First-principles data

crystal	symmetry	functional	electron mass (in the ab plane) [m_e]	electron mass (along c) [m_e]
PrTlTe₂	R3̄m, No. 166	r2SCAN+rVV10	0.40	2.8